Relaxed structures from a DFT study of interstitial F at the coincidence interface of tetragonal MoSi2(110) with O-terminated α-quartz SiO2(0001)

They can include metastable forms and reference structures, such as a clean host or a free molecule. Learned potentials proposed many of the starting structures, and made any amorphous part.

A periodic cell (FMo47O84Si129), relaxed in r2SCAN with the first 48 atoms held:
261
Lattice="13.5521 0 0 6.7438 11.755 0 -0.2335 0.089 22.9267" pbc="T T T"
Si 16.516 5.208 0.252
Si 14.206 8.975 0.281
Si 16.353 10.419 0.336
Si 7.395 2.476 0.444
Si 11.933 5.32 0.374
Si 7.378 5.059 0.493
Si 9.69 6.48 0.521
Si 7.354 10.395 0.459
Si 11.919 10.469 0.474
Mo 9.691 11.632 0.635
Si 2.939 2.711 0.666
Mo 9.672 3.852 0.741
Mo 14.16 3.919 0.703
Mo 7.372 7.801 0.739
Mo 16.52 7.82 0.676
Mo 18.681 11.581 0.721
Si 5.207 1.284 0.845
Mo 5.17 3.839 0.82
Si 14.221 6.475 0.783
Mo 11.906 7.844 0.814
Mo 14.148 11.671 0.774
Si 9.551 1.259 0.918
Si 5.196 6.381 0.853
Si 9.777 9.135 0.862
Si 18.684 9.075 0.961
Si 13.561 1.619 1.105
Si 11.735 5.017 20.385
Si 16.52 6.663 20.63
Si 7.005 3.799 20.745
Si 12.997 10.16 20.708
Si 10.858 0.272 20.845
Si 2.146 1.629 20.866
O 11.549 3.495 20.899
Si 7.978 8.313 20.953
O 2.802 5.294 21.49
O 13.618 8.91 21.526
O 2.365 0.235 21.636
O 16.378 7.924 21.607
O 7.434 2.557 21.688
O 6.739 5.064 21.739
O 11.591 6.006 21.662
O 17.234 10.795 21.851
O 12.468 11.173 21.883
O 11.331 1.356 22
O 8.478 7.139 22.009
O 7.2 9.367 21.969
O 1.94 2.75 22.056
Si 11.523 3.014 22.494
Si 4.029 0.564 2.944
Mo 1.8 1.886 2.882
Si 8.575 3.206 2.91
Si 13.048 3.308 2.927
Si 6.303 4.483 2.928
Si 10.806 4.504 2.856
Si 15.311 4.531 2.896
Mo 8.555 5.83 2.935
Si 10.82 7.132 2.94
Si 15.355 7.149 2.922
Si 8.514 8.413 2.936
Si 13.06 8.456 2.914
Si 8.551 11.038 2.893
Si 13.07 11.022 2.904
Si 17.549 11.035 2.889
Si 8.534 0.554 3.006
Mo 6.29 1.893 3.009
Mo 10.835 1.873 2.984
Si 4.048 3.231 2.965
Mo 4.036 5.833 3.008
Mo 13.073 5.842 2.958
Si 6.311 7.118 2.977
Si 17.537 8.423 3.021
Mo 6.296 9.729 3.015
Mo 10.786 9.746 3.018
Mo 15.327 9.73 3.004
Si 13.073 0.474 3.068
Si 5.186 1.248 5.189
Si 0.67 1.258 5.216
Si 9.716 1.259 5.205
Si 2.893 2.549 5.191
Si 7.435 2.553 5.225
Si 11.941 2.56 5.217
Mo 14.202 3.847 5.191
Mo 5.164 3.863 5.222
Mo 9.693 3.86 5.202
Si 7.442 5.167 5.192
Si 11.941 5.17 5.208
Si 16.451 5.172 5.226
Si 5.148 6.466 5.211
Si 9.662 6.453 5.178
Si 14.178 6.468 5.181
Mo 7.419 7.77 5.234
Mo 11.933 7.77 5.214
Mo 16.45 7.771 5.244
Si 5.165 9.086 5.242
Si 9.676 9.085 5.202
Si 14.201 9.094 5.194
Si 7.408 10.368 5.249
Si 11.928 10.384 5.226
Si 16.433 10.378 5.212
Mo 9.647 11.713 5.205
Mo 14.18 11.697 5.229
Mo 18.702 11.694 5.239
Si 4.033 0.579 7.431
Si 10.806 7.114 7.442
Si 15.322 7.141 7.447
Mo 10.789 9.729 7.449
Si 8.567 0.614 7.468
Si 13.053 0.608 7.476
Mo 1.77 1.904 7.459
Mo 6.295 1.908 7.452
Mo 10.811 1.929 7.46
Si 4.05 3.216 7.462
Si 8.574 3.215 7.509
Si 13.062 3.201 7.531
Si 6.291 4.506 7.482
Si 10.813 4.486 7.531
Si 15.319 4.499 7.521
Mo 4.02 5.827 7.468
Mo 8.553 5.795 7.476
Mo 13.078 5.805 7.475
Si 6.289 7.122 7.497
Si 8.545 8.41 7.493
Si 13.058 8.435 7.478
Mo 6.276 9.713 7.494
Mo 15.317 9.742 7.472
Si 8.516 11.025 7.49
Si 13.057 11.054 7.5
Si 17.578 11.051 7.506
Si 17.61 8.463 7.55
Mo 5.141 3.86 9.617
Mo 9.589 11.663 9.649
Si 5.151 1.257 9.667
Si 9.775 1.282 9.734
Si 14.137 1.26 9.685
Si 2.933 2.445 9.655
Si 7.376 2.547 9.734
Si 7.457 5.101 9.726
Si 2.951 5.248 9.737
Si 9.719 6.445 9.684
Si 5.13 6.472 9.737
Si 14.18 6.473 9.703
Mo 7.446 7.724 9.726
Mo 11.954 7.75 9.651
Mo 16.437 7.845 9.705
Si 9.731 9.048 9.741
Si 11.853 10.368 9.729
Si 16.394 10.485 9.746
Mo 14.13 11.747 9.655
Mo 18.694 11.689 9.656
Mo 14.305 3.819 9.795
Mo 9.73 3.863 9.793
Si 12.043 5.078 9.752
Si 14.181 9.174 9.771
Si 7.368 10.335 9.778
Mo 5.129 9.134 10.214
Mo 11.938 2.508 10.808
O 10.053 3.699 11.937
Si 15.614 3.972 11.877
Si 7.634 6.754 11.93
Si 16.629 8.744 11.936
Si 8.944 11.401 11.931
Si 6.572 0.248 12.012
Si 12.286 7.657 11.992
O 3.523 3.293 12.328
O 5.419 1.369 12.477
O 18.245 8.812 12.506
F 12.523 10.635 12.461
O 12.483 2.022 12.608
O 0.842 0.096 12.718
O 8.746 5.87 12.715
O 13.577 7.038 12.772
O 9.625 10.308 12.895
O 6.345 6.724 12.96
O 15.782 9.653 12.96
O 7.773 0.298 13.143
O 15.306 4.996 13.105
Si 9.416 4.454 13.219
O 11.309 8.171 13.172
Si 4.508 2.409 13.312
Si 13.369 1.05 13.556
Si 5.497 7.922 13.643
Si 14.32 6.064 13.833
Si 10.393 9.298 13.879
Si 15.211 10.829 13.935
O 8.217 3.634 14
O 5.527 3.384 14.104
O 3.478 1.609 14.284
O 10.573 4.843 14.296
O 12.35 0.136 14.432
O 6.552 8.881 14.4
O 14.364 1.883 14.549
O 13.195 5.257 14.642
O 4.357 7.302 14.587
O 9.22 8.475 14.621
O 16.461 11.415 14.75
O 15.264 6.978 14.777
O 14.087 10.129 14.857
O 11.312 10.18 14.855
Si 6.904 3.548 14.962
Si 2.244 1.859 15.319
Si 11.747 5.141 15.36
Si 7.828 8.709 15.397
Si 17.857 11.769 15.469
Si 16.655 7.109 15.596
Si 12.7 10.23 15.682
O 6.737 4.923 15.804
O 7.005 2.295 15.997
O 2.445 3.31 15.979
O 11.458 6.547 16.126
O 10.906 1.428 16.218
O 7.589 7.403 16.283
O 7.948 10.043 16.273
O 2.308 0.687 16.43
O 11.874 3.911 16.403
O 3.357 5.76 16.436
O 16.567 8.416 16.54
O 18.164 10.569 16.52
O 12.676 11.637 16.457
O 12.676 8.94 16.634
Si 7.263 5.967 16.916
Si 6.573 1.204 17.119
Si 2.71 4.434 17.101
Si 11.318 2.628 17.211
Si 11.994 7.608 17.23
Si 8.508 11.171 17.271
Si 17.365 9.501 17.449
O 8.63 5.373 17.54
O 14.833 4.822 17.749
O 7.929 0.759 17.9
O 9.996 3.113 18.014
O 6.101 6.249 18.006
O 13.197 6.933 18.05
O 5.419 1.789 18.096
O 10.719 8.09 18.119
O 12.476 2.066 18.198
O 3.755 3.865 18.181
O 9.7 10.563 18.19
O 7.247 11.641 18.156
O 4.917 8.696 18.329
O 16.261 10.33 18.308
Si 9.354 4.457 18.652
Si 14.176 5.89 18.777
Si 5.561 7.376 19.044
Si 15.34 11.499 18.968
Si 13.245 0.937 19.066
Si 4.544 2.763 19.055
Si 10.347 9.354 19.067
O 10.572 5.321 19.296
O 15.383 6.695 19.472
O 8.222 4.065 19.725
O 13.236 5.086 19.805
O 11.716 9.81 19.785
O 14.135 10.842 19.803
O 9.57 0.619 19.945
O 3.437 1.955 19.927
O 4.435 6.676 19.939
O 6.863 7.814 19.915
O 18.895 11.816 19.902
O 0.767 1.668 20.023
O 5.603 3.514 20.005
O 9.246 8.906 20.175

A periodic cell (FMo47O84Si129), relaxed in r2SCAN with the first 48 atoms held:
261
Lattice="13.5521 0 0 6.7438 11.755 0 -0.2335 0.089 22.9267" pbc="T T T"
Si 16.516 5.208 0.252
Si 14.206 8.975 0.281
Si 16.353 10.419 0.336
Si 7.395 2.476 0.444
Si 11.933 5.32 0.374
Si 7.378 5.059 0.493
Si 9.69 6.48 0.521
Si 7.354 10.395 0.459
Si 11.919 10.469 0.474
Mo 9.691 11.632 0.635
Si 2.939 2.711 0.666
Mo 9.672 3.852 0.741
Mo 14.16 3.919 0.703
Mo 7.372 7.801 0.739
Mo 16.52 7.82 0.676
Mo 18.681 11.581 0.721
Si 5.207 1.284 0.845
Mo 5.17 3.839 0.82
Si 14.221 6.475 0.783
Mo 11.906 7.844 0.814
Mo 14.148 11.671 0.774
Si 9.551 1.259 0.918
Si 5.196 6.381 0.853
Si 9.777 9.135 0.862
Si 18.684 9.075 0.961
Si 13.561 1.619 1.105
Si 11.735 5.017 20.385
Si 16.52 6.663 20.63
Si 7.005 3.799 20.745
Si 12.997 10.16 20.708
Si 10.858 0.272 20.845
Si 2.146 1.629 20.866
O 11.549 3.495 20.899
Si 7.978 8.313 20.953
O 2.802 5.294 21.49
O 13.618 8.91 21.526
O 2.365 0.235 21.636
O 16.378 7.924 21.607
O 7.434 2.557 21.688
O 6.739 5.064 21.739
O 11.591 6.006 21.662
O 17.234 10.795 21.851
O 12.468 11.173 21.883
O 11.331 1.356 22
O 8.478 7.139 22.009
O 7.2 9.367 21.969
O 1.94 2.75 22.056
Si 11.523 3.014 22.494
Si 4.03 0.566 2.944
Mo 1.8 1.888 2.882
Si 8.576 3.209 2.911
Si 13.049 3.31 2.927
Si 6.304 4.486 2.928
Si 10.807 4.506 2.857
Si 15.311 4.532 2.896
Mo 8.557 5.831 2.937
Si 10.821 7.133 2.942
Si 15.354 7.151 2.918
Si 8.516 8.415 2.936
Si 13.06 8.457 2.914
Si 8.552 11.039 2.892
Si 13.07 11.024 2.903
Si 17.55 11.038 2.888
Si 8.534 0.557 3.007
Mo 6.29 1.896 3.008
Mo 10.835 1.877 2.984
Si 4.048 3.232 2.964
Mo 4.036 5.834 3.006
Mo 13.073 5.844 2.958
Si 6.312 7.119 2.975
Si 17.537 8.425 3.015
Mo 6.299 9.731 3.012
Mo 10.787 9.748 3.018
Mo 15.327 9.733 3
Si 13.075 0.476 3.067
Si 0.672 1.262 5.214
Si 5.188 1.252 5.187
Si 9.718 1.264 5.205
Si 2.893 2.552 5.19
Si 7.437 2.559 5.223
Si 11.943 2.564 5.217
Mo 5.168 3.864 5.222
Mo 9.694 3.865 5.209
Mo 14.203 3.851 5.19
Si 7.444 5.171 5.194
Si 11.944 5.173 5.213
Si 16.451 5.174 5.222
Si 5.149 6.469 5.207
Si 9.666 6.457 5.182
Si 14.179 6.472 5.179
Mo 7.424 7.77 5.23
Mo 11.935 7.773 5.218
Mo 16.45 7.777 5.235
Si 5.168 9.091 5.229
Si 9.68 9.088 5.205
Si 14.201 9.099 5.19
Si 7.412 10.37 5.25
Si 11.929 10.387 5.226
Si 16.433 10.384 5.205
Mo 9.65 11.715 5.204
Mo 14.179 11.705 5.227
Mo 18.702 11.7 5.234
Si 4.035 0.581 7.425
Si 15.326 7.151 7.435
Si 8.571 0.619 7.463
Si 13.056 0.604 7.472
Mo 1.773 1.906 7.457
Mo 6.305 1.905 7.461
Mo 10.817 1.934 7.465
Si 4.05 3.224 7.459
Si 8.582 3.22 7.507
Si 13.066 3.205 7.537
Si 6.293 4.511 7.481
Si 10.819 4.493 7.54
Si 15.324 4.505 7.518
Mo 4.024 5.824 7.454
Mo 8.556 5.802 7.487
Mo 13.084 5.812 7.481
Si 6.29 7.131 7.49
Si 10.814 7.118 7.457
Si 8.542 8.414 7.494
Si 13.063 8.439 7.479
Si 17.611 8.477 7.505
Mo 6.282 9.722 7.469
Mo 10.795 9.73 7.458
Mo 15.307 9.771 7.459
Si 8.518 11.026 7.487
Si 13.054 11.054 7.5
Si 17.586 11.058 7.503
Si 5.124 1.265 9.638
Mo 5.141 3.867 9.614
Mo 16.497 7.897 9.623
Mo 9.592 11.666 9.646
Si 9.804 1.276 9.733
Si 14.148 1.253 9.677
Si 2.93 2.456 9.655
Si 7.372 2.571 9.73
Si 7.453 5.113 9.733
Si 2.954 5.273 9.747
Si 9.718 6.449 9.702
Si 5.123 6.484 9.719
Si 14.232 6.503 9.698
Mo 7.423 7.733 9.729
Mo 11.978 7.755 9.672
Si 9.732 9.043 9.734
Si 16.423 10.478 9.73
Mo 18.711 11.67 9.658
Mo 14.129 11.751 9.692
Mo 14.31 3.817 9.795
Mo 9.733 3.861 9.802
Si 12.055 5.082 9.762
Si 14.221 9.16 9.756
Si 7.356 10.323 9.763
Si 11.856 10.372 9.758
Mo 5.129 9.112 10.374
Mo 11.982 2.484 10.788
Si 6.748 0.528 11.928
O 9.989 3.715 11.939
Si 15.582 3.926 11.902
Si 7.547 6.739 11.934
Si 8.946 11.348 11.916
Si 12.346 7.56 12.005
Si 16.617 8.478 12.036
O 3.502 3.236 12.324
O 5.424 1.31 12.523
O 12.507 1.967 12.586
O 18.251 8.824 12.557
O 8.671 5.883 12.744
F 16.468 7.033 12.726
O 13.64 6.958 12.796
O 9.625 10.179 12.807
O 7.616 11.789 12.753
O 15.714 9.526 12.9
O 6.249 6.673 12.959
O 7.611 0.122 13.239
Si 9.354 4.46 13.219
O 15.204 4.793 13.221
O 11.357 8.094 13.18
Si 4.483 2.38 13.325
Si 13.387 1.01 13.557
Si 5.52 7.925 13.693
Si 10.485 9.292 13.831
Si 14.325 5.979 13.907
Si 15.229 10.683 13.918
O 8.166 3.604 13.984
O 5.497 3.367 14.097
O 3.477 1.569 14.303
O 10.502 4.835 14.306
O 6.712 8.837 14.307
O 12.378 0.116 14.458
O 14.37 1.867 14.538
O 11.546 10.298 14.519
O 16.509 11.369 14.594
O 13.118 5.26 14.681
O 4.446 7.435 14.784
O 9.403 8.588 14.79
O 15.253 6.835 14.922
Si 6.869 3.525 14.966
O 14.212 10.007 14.975
Si 2.234 1.825 15.33
Si 11.678 5.082 15.379
Si 7.91 8.692 15.402
Si 17.845 11.703 15.435
Si 12.739 10.205 15.617
Si 16.677 7.066 15.67
O 6.709 4.889 15.817
O 6.97 2.256 15.981
O 2.438 3.261 16.016
O 11.363 6.431 16.225
O 7.661 7.337 16.205
O 10.84 1.317 16.252
O 11.825 3.795 16.344
O 7.87 9.992 16.335
O 2.285 0.624 16.41
O 3.457 5.689 16.442
O 18.105 10.462 16.447
O 12.693 11.581 16.446
O 12.441 8.899 16.489
O 16.487 8.326 16.667
Si 7.274 5.945 16.899
Si 6.558 1.166 17.11
Si 2.724 4.411 17.11
Si 11.279 2.547 17.204
Si 11.931 7.563 17.228
Si 8.491 11.129 17.285
O 8.625 5.324 17.529
Si 17.334 9.457 17.465
O 14.849 4.864 17.722
O 7.92 0.75 17.896
O 9.984 3.071 18.025
O 6.122 6.283 17.983
O 13.23 6.999 17.995
O 5.4 1.746 18.086
O 12.464 2.021 18.181
O 3.738 3.831 18.211
O 10.71 8.037 18.188
O 9.711 10.524 18.167
O 7.262 11.621 18.196
O 4.92 8.706 18.347
O 16.269 10.342 18.317
Si 9.355 4.428 18.651
Si 14.176 5.929 18.745
Si 5.565 7.379 19.043
Si 15.341 11.503 18.972
Si 13.247 0.927 19.077
Si 4.549 2.73 19.059
Si 10.349 9.34 19.081
O 10.566 5.298 19.294
O 15.376 6.708 19.478
O 8.224 4.059 19.732
O 13.214 5.122 19.755
O 11.721 9.815 19.778
O 14.138 10.844 19.807
O 9.571 0.627 19.945
O 3.45 1.926 19.942
O 4.434 6.667 19.927
O 6.866 7.808 19.917
O 18.901 11.807 19.916
O 0.766 1.683 20.02
O 5.616 3.493 19.99
O 9.245 8.927 20.195

A periodic cell (FMo47O84Si129), relaxed in r2SCAN with the first 48 atoms held:
261
Lattice="13.5521 0 0 6.7438 11.755 0 -0.2335 0.089 22.9267" pbc="T T T"
Si 16.516 5.208 0.252
Si 14.206 8.975 0.281
Si 16.353 10.419 0.336
Si 7.395 2.476 0.444
Si 11.933 5.32 0.374
Si 7.378 5.059 0.493
Si 9.69 6.48 0.521
Si 7.354 10.395 0.459
Si 11.919 10.469 0.474
Mo 9.691 11.632 0.635
Si 2.939 2.711 0.666
Mo 9.672 3.852 0.741
Mo 14.16 3.919 0.703
Mo 7.372 7.801 0.739
Mo 16.52 7.82 0.676
Mo 18.681 11.581 0.721
Si 5.207 1.284 0.845
Mo 5.17 3.839 0.82
Si 14.221 6.475 0.783
Mo 11.906 7.844 0.814
Mo 14.148 11.671 0.774
Si 9.551 1.259 0.918
Si 5.196 6.381 0.853
Si 9.777 9.135 0.862
Si 18.684 9.075 0.961
Si 13.561 1.619 1.105
Si 11.735 5.017 20.385
Si 16.52 6.663 20.63
Si 7.005 3.799 20.745
Si 12.997 10.16 20.708
Si 10.858 0.272 20.845
Si 2.146 1.629 20.866
O 11.549 3.495 20.899
Si 7.978 8.313 20.953
O 2.802 5.294 21.49
O 13.618 8.91 21.526
O 2.365 0.235 21.636
O 16.378 7.924 21.607
O 7.434 2.557 21.688
O 6.739 5.064 21.739
O 11.591 6.006 21.662
O 17.234 10.795 21.851
O 12.468 11.173 21.883
O 11.331 1.356 22
O 8.478 7.139 22.009
O 7.2 9.367 21.969
O 1.94 2.75 22.056
Si 11.523 3.014 22.494
Si 4.031 0.564 2.943
Mo 1.801 1.886 2.882
Si 8.577 3.207 2.91
Si 13.05 3.309 2.927
Si 6.304 4.484 2.928
Si 10.808 4.504 2.856
Si 15.313 4.531 2.897
Mo 8.557 5.83 2.937
Si 10.821 7.132 2.94
Si 15.357 7.149 2.922
Si 8.515 8.413 2.936
Si 13.062 8.455 2.914
Si 8.552 11.037 2.892
Si 13.071 11.022 2.903
Si 17.551 11.035 2.888
Si 8.535 0.554 3.006
Mo 6.291 1.894 3.008
Mo 10.837 1.873 2.983
Si 4.049 3.232 2.965
Mo 4.038 5.833 3.01
Mo 13.075 5.843 2.959
Si 6.312 7.118 2.977
Si 17.538 8.422 3.021
Mo 6.298 9.728 3.015
Mo 10.788 9.746 3.018
Mo 15.329 9.73 3.004
Si 13.074 0.473 3.067
Si 5.189 1.249 5.187
Si 0.673 1.258 5.214
Si 9.72 1.26 5.202
Si 2.895 2.549 5.189
Si 7.438 2.555 5.222
Si 11.944 2.561 5.214
Mo 14.206 3.846 5.189
Mo 5.168 3.863 5.225
Mo 9.694 3.861 5.203
Si 2.902 5.173 5.228
Si 7.445 5.168 5.193
Si 11.944 5.171 5.211
Si 5.15 6.466 5.212
Si 9.666 6.454 5.18
Si 14.181 6.469 5.183
Mo 7.422 7.769 5.235
Mo 11.937 7.771 5.214
Mo 16.452 7.773 5.247
Si 5.167 9.086 5.243
Si 9.679 9.085 5.204
Si 14.204 9.094 5.195
Si 7.411 10.367 5.248
Si 11.931 10.384 5.224
Si 16.436 10.378 5.208
Mo 9.65 11.713 5.203
Mo 14.183 11.699 5.229
Mo 18.705 11.693 5.239
Si 4.034 0.579 7.423
Si 10.813 7.113 7.45
Mo 10.791 9.736 7.448
Si 8.574 0.615 7.457
Si 13.058 0.608 7.473
Mo 1.775 1.902 7.456
Mo 6.304 1.904 7.457
Mo 10.816 1.929 7.456
Si 4.052 3.218 7.461
Si 8.584 3.218 7.504
Si 13.066 3.202 7.533
Si 6.295 4.507 7.482
Si 10.823 4.487 7.537
Si 15.321 4.5 7.522
Mo 4.023 5.827 7.472
Mo 8.56 5.797 7.48
Mo 13.085 5.8 7.47
Si 6.294 7.122 7.5
Si 15.324 7.141 7.452
Si 8.55 8.409 7.494
Si 13.055 8.431 7.482
Mo 6.28 9.711 7.495
Mo 15.317 9.753 7.476
Si 8.52 11.024 7.489
Si 13.054 11.054 7.495
Si 17.583 11.051 7.506
Si 17.61 8.462 7.552
Si 5.13 1.259 9.636
Mo 5.143 3.861 9.618
Mo 11.968 7.765 9.636
Mo 9.594 11.663 9.647
Si 9.792 1.285 9.718
Si 14.145 1.256 9.682
Si 2.928 2.445 9.652
Si 7.376 2.57 9.727
Si 7.469 5.107 9.726
Si 2.947 5.25 9.746
Si 9.747 6.448 9.691
Si 5.132 6.469 9.738
Si 14.166 6.471 9.726
Mo 7.454 7.719 9.731
Mo 16.438 7.849 9.712
Si 9.744 9.041 9.739
Si 14.184 9.167 9.739
Si 11.859 10.363 9.746
Mo 18.702 11.688 9.652
Mo 14.138 11.759 9.675
Mo 14.306 3.813 9.794
Mo 9.736 3.85 9.794
Si 12.05 5.102 9.772
Si 7.375 10.332 9.777
Si 16.401 10.483 9.758
Mo 5.137 9.128 10.202
Mo 11.953 2.505 10.802
Si 6.758 0.514 11.92
O 10.052 3.673 11.936
Si 15.62 3.935 11.878
Si 7.648 6.724 11.932
Si 16.661 8.733 11.95
Si 8.946 11.359 11.927
Si 12.459 7.949 12.075
O 3.536 3.24 12.311
O 5.417 1.278 12.503
O 18.284 8.786 12.493
F 13.174 9.376 12.47
O 12.493 1.998 12.597
O 0.853 0.065 12.721
O 8.752 5.846 12.732
O 13.558 6.907 12.733
O 6.345 6.677 12.946
O 9.606 10.224 12.859
O 15.869 9.659 12.999
O 15.311 4.914 13.136
O 11.178 8.019 13.116
O 7.653 0.202 13.232
Si 9.435 4.433 13.224
Si 4.51 2.372 13.312
Si 13.383 1.033 13.549
Si 5.54 7.903 13.634
Si 14.323 6.019 13.822
Si 10.433 9.247 13.841
O 8.232 3.604 14.002
Si 15.239 10.787 13.977
O 5.557 3.345 14.062
O 3.495 1.583 14.296
O 10.598 4.795 14.298
O 6.641 8.853 14.338
O 12.377 0.129 14.445
O 14.382 1.879 14.524
O 4.406 7.323 14.611
O 11.501 10.204 14.589
O 13.229 5.243 14.708
O 15.303 6.958 14.718
O 16.479 11.501 14.697
O 9.322 8.574 14.793
Si 6.914 3.518 14.956
O 14.219 10.093 15.008
Si 2.245 1.821 15.319
Si 11.759 5.113 15.371
Si 7.849 8.702 15.422
Si 17.868 11.765 15.463
Si 16.671 7.083 15.573
Si 12.732 10.219 15.637
O 6.722 4.881 15.808
O 6.998 2.259 15.982
O 2.444 3.25 16.018
O 11.425 6.502 16.148
O 7.589 7.351 16.231
O 10.931 1.397 16.257
O 2.291 0.609 16.384
O 11.879 3.885 16.415
O 3.369 5.714 16.385
O 7.826 9.999 16.358
O 12.638 11.62 16.426
O 18.131 10.522 16.473
O 16.554 8.362 16.553
O 12.542 8.938 16.575
Si 7.257 5.939 16.905
Si 6.555 1.172 17.104
Si 2.715 4.416 17.097
Si 11.321 2.615 17.232
Si 11.964 7.584 17.224
Si 8.483 11.136 17.283
Si 17.352 9.469 17.435
O 8.625 5.35 17.532
O 14.846 4.832 17.744
O 7.912 0.72 17.88
O 9.989 3.098 18.021
O 6.104 6.247 17.998
O 13.226 6.963 18.006
O 5.413 1.773 18.087
O 12.475 2.076 18.233
O 3.766 3.869 18.184
O 10.719 8.044 18.165
O 9.699 10.522 18.166
O 7.268 11.664 18.192
O 4.92 8.689 18.319
O 16.258 10.309 18.298
Si 9.352 4.447 18.651
Si 14.179 5.907 18.757
Si 4.547 2.754 19.05
Si 5.564 7.372 19.039
Si 15.342 11.481 18.957
Si 13.246 0.947 19.091
Si 10.35 9.337 19.072
O 10.567 5.312 19.298
O 15.382 6.701 19.473
O 8.22 4.064 19.727
O 13.223 5.111 19.778
O 11.717 9.815 19.78
O 14.142 10.835 19.807
O 9.576 0.607 19.927
O 3.432 1.949 19.919
O 4.436 6.676 19.936
O 6.866 7.812 19.91
O 18.901 11.809 19.915
O 0.756 1.687 20.049
O 5.607 3.5 20.002
O 9.248 8.915 20.188
